Calculated properties

Calculations on Ga1 Ru3 Ti2 (space group P4/mmm, tetragonal) with HSE06 (remark: doubtful: it includes the strain energy of another functional's geometry) yield a formation enthalpy of -0.9 eV/atom.